Simulation summary

We ran r2SCAN+rVV10 on Ag2MoBr6 (space group P-31c) and found that its heat of formation is -0.54 eV/atom.
We ran r2SCAN meta-GGA on DyCu4Be (space group P-6m2) and found that its crystal density is 8.47 g/cc, its formation energy with respect to competing phases is 38 meV per atom and its DOS at the Fermi level is 0.57 per eV per atom.
When Lu11HfSb3SiO28 (space group C2/m) is calculated with HSEsol, the calculated band gap Eg is 4.81 eV.
When Pd2BiTe(11-20) (space group P-6m2) is calculated with RPBE, the surface formation energy is 0.42 J m-2.
When neutral V(N) in Sr4SnN4 (space group P-1) is calculated with r2SCAN+rVV10 (remark: unsure), the change in net magnetic moment per vacancy is 0.00 μ_B.
We ran rev-vdW-DF2 on 2H-tantalum ditelluride and found that its crystal density is 8.93 g/cc, its formation energy with respect to competing phases is 45 meV per atom and its DOS at the Fermi level is 1.08 per eV per atom. Experiment gives TaTe2 (monoclinic, C2/m) a density of 9.4 g/cm³ (298 K).
When cubic LaAlO3 (space group Pm-3m) is calculated with G0W0@r2SCAN, the calculated smallest vertical QP gap minus fundamental QP gap (G₀W₀ without e–h interaction) is 0.27 eV.
When hexagonal cesium manganese fluoride (space group P63/mmc) (gap: HSE06, wavelength: 589, thickness: 500) is calculated with r2SCAN+U with independent particles and HSE06's gap, at 589 nm, the n at 589 nm (for ħω < direct Eg) is 1.57 and the Δn at 589 nm (for hν < direct Eg) is 0.002.
When the (100) surface of Nb5W4 (space group I4/mmm) is calculated with r2SCAN meta-GGA, the surface formation energy is 3.13 J m-2.
We ran r2SCAN meta-GGA on CoPd7Si8 (space group P-1) and found that its crystal density is 7.44 g/cc, its formation energy with respect to competing phases is 35 meV per atom, its E_coh per atom is 4.91 eV/atom and its DOS at the Fermi level is 0.24 per eV per atom.
We ran r2SCAN0 on Ba15TmHf16O48 (space group Cm) (remark: 4f moments left out) and found that its total magnetic moment per atom is 0.00 Bohr magnetons per atom.
When ordered Mg0.2Hg0.8Te (space group I-4m2) is calculated with r2SCAN+rVV10, the bulk modulus B is 42 GPa.
We ran r2SCAN+D4 on AgHgBr3 (space group Cmc21) and found that its cell volume per atom is 29.8 A^3/atom.
When Ta2Ni3Ge(10-10) (space group P63/mmc) is calculated with r2SCAN meta-GGA, the work function Φ is 4.84 eV.
We ran r2SCAN meta-GGA on the (001) surface of Ca23PdSn4O32 (space group Cmmm) and found that its surface formation energy is 0.79 J m-2.
We ran RPBE on BaPt5(10-10) (space group P6/mmm) and found that its ΔE_N (RPBE) is 0.84 eV.
When CaTh2As3 (space group Immm) is calculated with r2SCAN+rVV10, the cell volume per atom is 26.9 A^3/atom.
When AgMgF3 (space group R-3c) is calculated with r2SCAN+rVV10, the cell volume per atom is 11.7 A^3/atom.
When Hf2Cr2C3 (space group C2/m) is calculated with r2SCAN meta-GGA, the particle elongation (Gibbs–Wulff construction) is 1.02, the Wulff shape flatness is 1.1, the average surface energy of the equilibrium crystal shape is 1.947 J m-2 and the formation energy E_f of 5 nm NPs is -0.360 eV/atom.
We ran r2SCAN meta-GGA on the (100) facet of AgBO2 (silver metaborate) (space group Cc) and found that its surface formation energy is 0.41 J m-2.
We ran r2SCAN meta-GGA on Hf2NbMn3 (space group P63/mmc) and found that its cell volume per atom is 16.8 A^3/atom.
We ran HSE06, as a correction to r2SCAN+rVV10 on Cu2CdGeTe2Se2(100) (space group C2) and found that its ionization energy of the lowest-energy surface (HSE06) is 5.05 eV and its depth of the HSE06 conduction band minimum below the vacuum level is 4.09 eV.
We ran r2SCAN meta-GGA on TaS4 (space group P4/mcc) and found that its crystal density is 5.45 g/cc, its formation energy with respect to competing phases is 133 meV per atom, its E_coh per atom is 4.58 eV/atom and its DOS at the Fermi level is 0.19 per eV per atom.
When LaPd5(10-10) (space group P6/mmm) is calculated with r2SCAN meta-GGA, the work function Φ is 3.07 eV.
We ran r2SCAN+rVV10 on Mg4CoIn7Sn4As16 (space group I-4) and found that its total magnetic moment per atom is 0.06 Bohr magnetons per atom.
We ran r2SCAN meta-GGA on NaBiTe2 (space group R-3m) (spin polarization neglected) and found that its cell volume per atom is 33.0 A^3/atom.
We ran r2SCAN+rVV10 on NbNiSi (space group Pnma) and found that its total magnetic moment per atom is 0.00 Bohr magnetons per atom.
We ran r2SCAN+rVV10 on Lu3Si4 (space group Cmcm) and found that its total magnetic moment per atom is 0.00 Bohr magnetons per atom.
When Sr3NiZn2(001) (space group Pnma) (spin polarization neglected) is calculated with r2SCAN+rVV10, the work function Φ is 2.65 eV.
We ran HSE06 hybrid DFT on neutral V(S) in PtSiS (space group Pca21) (S-rich chemical potentials) and found that its formation energy E_f is 3.67 eV.
We ran r2SCAN meta-GGA on the (010) surface of Sr2Mn2O5 (space group Pbam) (remark: with the H2O split) and found that its E_ads (H2O, metal/metalloid ion site) is -1.54 eV and its E_ads(H2O) − E_ads(NH3) on a metal or metalloid ion is -0.75 eV.
When W in dilute solid solution in Ti4N5 (space group I4/m) is calculated with r2SCAN meta-GGA, the ΔH_sol(W) is -1.38 eV, the W solution enthalpy at saturation is 0.03 eV and the volume change per W solute atom is 1.0 Å³.